First-principles data

Compound & Symmetry & System & Theory & Remark & Result \\
\hline
Ca4Ir & I41/amd & Ni substituting for Ir, 1 in 6 & DFT-PBEsol & - & density of states within about 0.4 eV of the Fermi energy 0.624 states/eV per atom \\
trirutile Ta2VO6 & - & substitutional gallium impurity at the vanadium site, 1 in 4 & BEEF-vdW & not the ground state; doubtful: it includes the strain energy of another functional's geometry & substitutional energy 2.0 eV \\
ordered Mg0.2Zn0.8 & #12 & substitutional indium impurity at the zinc site (site 1 of 2), 1 in 24 & DFT (LDA) & doubtful: it includes the strain energy of another functional's geometry & substitutional energy 0.2 eV \\
Co3Pt5 & P4/mmm & (110) surface, 3.8 Å film & r²SCAN+SOC & - & density of states within about 0.2 eV of the Fermi energy 0.938 states/eV per atom; largest single-site spin moment (m_max) 2.255 μB; maximum on-site orbital magnetic moment (absolute value) 0.125 μB \\
CaZn11 & I41/amd & neutral Zn vacancy (site 1 of 3), 24-atom cell & AM05 & - & density of states within about 0.4 eV of the Fermi energy 0.235 states/eV per atom \\
CdAs2 & P41212 & (001) surface, 20.6 Å film & DFT (LDA) & - & conduction band minimum below the vacuum level 4.0 eV \\
ordered GaP0.125As0.875 & #121 & - & DD-r²SCANH+SOC & - & calculated largest energy gap near the Fermi level 1.458 eV; calculated electronic gap between occupied and empty levels 1.458 eV \\
Mg3FeO4 & Pm-3m & - & DFT-r2SCAN & - & formation energy per atom -2.6 eV atom⁻¹ \\
MgLa2Ni3Sb4 & P-4m2 & neutral Sb vacancy (site 1 of 3), 30-atom cell, from the pure elements & DFT-r2SCAN & - & formation energy 1.3 eV \\
TaWGe & #157 & substitutional vanadium impurity at the tantalum site, 1 in 9 & DFT-PBEsol & - & substitutional energy 0.5 eV \\
Hf6VAs2 & P-62m & - & TASK & - & density of states within about 0.2 eV of the Fermi energy 0.659 states/eV per atom \\
FeCoGa & I4mm & - & DFT-PBEsol & - & formation energy per atom -0.1 eV atom⁻¹ \\
CaAu2Ge2 & #139 & neutral calcium on the gold site, 25-atom cell, from the pure elements & BEEF-vdW & doubtful: it includes the strain energy of another functional's geometry & formation energy 0.0 eV \\
Pt2Pd4In & #12 & (100) surface, 8.6 Å film & r²SCAN+SOC & - & density of states within about 0.2 eV of the Fermi energy 1.096 states/eV per atom \\
ordered Cd0.2Zn0.8Se0.8Te0.2 & #119 & (100) surface, 8.2 Å film & DFT-HSE06 & - & conduction band minimum below the vacuum level 3.6 eV \\
BaCoP2O7 & #2 & substitutional nitrogen impurity at the oxygen site (site 2 of 7), 3.57% N & DFT-HSE06 & - & a 5.314 angstrom; lattice constant b 7.521 angstrom; length of lattice vector c 7.607 angstrom; average distance from the dopant atom to the nearest neighboring atom 1.623 angstrom; ΔV/V (per-atom volumes) 0.117 % \\